| formula | functional | remark | effective work function (EWF) [eV] |
|---|---|---|---|
| film of Ta3Ti on amorphous Al2O3 | DFT-r2SCAN | a learned potential made the glass; this method failed a lab check: effective work function on HfO₂ | 3.816 |